The P_O defect in beta-gallia (on the O site with 3 Ga neighbours at a mean 1.91 Å, net spin 1 μB at charge +2 and 0 μB at charge +1, in a metastable form at charge +1) was studied in HSE06 (remark: one charge is never the lowest (negative U); the host also self-traps holes; such values missed their lab check), where its emission linewidth at 0 K for hole capture by the +1 charge state equals 0.51 eV.
Within r2SCAN molecular dynamics, the recoil ejection of SiHCl2 from the surface of Si(110), with one H on each top Si atom, then modified (added HCl: 2.4 per nm²) (kick along the outward normal to the group SiHCl2 as a whole, which has 1 Si-Si bond to the surface and whose Si lies 1.19 Å below the highest atom, 1.25 nm² cell at 0 K, one trajectory after a recoil of 6.352 eV, the departing fragment being the kicked atoms with any ligands that hung on them, less any that have broken away) is found to have an inward force on the departing fragment at 16.19 fs of 2.03 eV/Å, an inward force on the departing fragment at 31.59 fs of 2.15 eV/Å, an inward force on the departing fragment at 49.19 fs of 2.03 eV/Å, an inward force on the departing fragment at 68.99 fs of 1.24 eV/Å, an inward force on the departing fragment at 93.19 fs of 0.49 eV/Å and an inward force on the departing fragment at 117.39 fs of 1.30 eV/Å.
A complex of chlorine substituting for carbon and vanadium substituting for silicon in 4H-carborundum (on the hexagonal site of C and the hexagonal site of Si, net spin 2 μB at charge 0 and 3 μB at charge -1, in a metastable form at charge 0) was studied in HSE06 (remark: the spin is unsure; depends on the cell's size; such barriers missed their lab check, and real ones can be far lower), where its classical electron trapping barrier from configuration-coordinate potential energy curves, defect charge 0 before capture equals 0.00 eV and its non-radiative electron-capture barrier by Marcus theory, starting from charge state 0 equals 0.00 eV.
Within rev-vdW-DF2, the band of the Mo-F stretch of F bonded to Mo (the higher in wavenumber of 2 such; one mode per cell) at the reacting site after the step O-H* + MoF6 → O-MoF5* + HF on hydroxylated α-Al2O3(0001) surface with 15.3 bridging OH groups per nm² (1.4 nm² cell) (remark: not checked against measurements; the product may have lower forms) is found to have an IR intensity per cell from the dynamic dipole normal to the surface of 82 km/mol.
The reaction Hf-O + HBr → Hf-Br + H-O of one molecule with one Hf-O bond in amorphous Hf2Si2O5N2 (at one 2.09 Å bond picked as typical, with the attacked Hf bonded to 5 O and 2 N, and the leaving O to 3 Hf at angles of 99° and 132° to the bond) was studied in r2SCAN+rVV10 (remark: this method missed its lab check on reaction energies; a learned potential made the glass; other bonds change too; the search is unsure in glasses with a metal; the molecule splits at another bond first; the attacked bond doesn't fully break), where its Gibbs energy of reaction ΔrG (25 °C, all partial pressures 1 bar) equals 2.38 eV, its Gibbs energy of reaction ΔrG (400 °C, all partial pressures 1 bar) equals 3.03 eV and its Gibbs energy of reaction ΔrG (900 °C, all partial pressures 1 bar) equals 3.86 eV.
An O atom (bonded to 2 In and 2 Zn; 3.81 Å from the defect) at an O vacancy (charge +2; the missing O was bonded to 2 In and 2 Zn; nearest metals Zn at 1.8 Å, Zn at 2.0 Å, In at 2.4 Å, In at 2.4 Å and Ga at 3.1 Å) in amorphous In-Ga-Zn oxide (In:Ga:Zn = 5:1:3) was studied in LAK on r2SCAN geometries (remark: such values missed their lab check; a learned potential made the glass; includes a lasting rearrangement of the glass; the sign means little, as η is near 1), where its C_Q (e²qQ/h) of ¹⁷O equals 2.23 MHz.
Within HSE06 on r2SCAN+rVV10 geometries, zb-GaN:Be,Zr with Be on 25% and Zr on 25% of cation sites (stress-free, one quasi-random Ga24Be12Zr12N48 cell) (remark: not checked against measurements) is found to have a valence band offset relative to the wurtzite phase (anion-aligned) of -0.29 eV and a conduction band minimum relative to that of the wurtzite phase, anion-aligned of -0.43 eV.
Within one-shot HSE06 on r2SCAN+rVV10 orbitals and geometries, a free-standing (001) film of 6 cation layers cut from monoclinic (P21/c) HfO2 (2×1 cell, bare, doped with 1 Be for Hf and 1 O vacancy per 53 Å² cell, dopants in the second cation layer) (remark: the same calculation in r2SCAN+rVV10 missed its lab check; the doped film is only metastable with the dopants in the middle) is found to have an E(Be at site) − E(Be at mid-film), negative if favorable of -0.889 eV per Be.
A surface Si atom (bonded to 3 O, and to O of the adsorbate; 0.1 Å below the adsorbate-free surface's top heavy atom) beside reacted O2 (turned into HO2 (with H from the slab, on Si)) on SiO2(101) (α-cristobalite) with 4.9 Si-H per nm² (coverage 0.61 per nm²) was studied in PBEsol ΔSCF on r2SCAN+rVV10 geometries (remark: its lab check passed, but had no case like this; other products may be lower), where its Si 2p3/2 core ionization energy (relative to the vacuum level of the surface with no adsorbate, calibrated using one experimental peak) equals 108.13 eV and its Si 2p3/2 core-level shift with respect to the substrate line equals 0.00 eV.
Within HSE06, the Cd_Zr defect in monoclinic zirconium oxide (space group P21/c, #14) (net spin 1 μB at charge -1 and 0 μB at charge -2) (remark: one charge is never the lowest (negative U); the carrier changes its orbital on the way; the host also self-traps holes; such barriers missed their lab check, and real ones can be far lower) is found to have a Marcus barrier height for hole trapping at the defect with charge -2 of 0.00 eV.
The Mo_Bi defect in rhombohedral dibismuth tritelluride (with the pure elements as reservoirs) was studied in r2SCAN+rVV10 with HSE06 band edges (remark: not checked against measurements), where its formation energy for EF in the middle of the band gap equals 0.94 eV and its lowest-formation-energy charge state at midgap equals 0.00 e.
the gas-phase reaction ZrCl3(OSiH3) → ZrCl2(OSiH3) + Cl was studied in a collision-limit estimate on PBE0-D3(BJ) (remark: not checked against measurements), where its log10 of an upper bound on the high-pressure rate constant in s⁻¹ at 200 °C equals -35.7, its log10 of an upper bound on the high-pressure rate constant in s⁻¹ at 300 °C equals -26.4 and its log10 of an upper bound on the high-pressure rate constant in s⁻¹ at 400 °C equals -19.9.